Calculated properties

AlTi6O3 (space group P6_3/mmc), (10-17) slab | r²SCAN | specific surface energy 2.10 J/m2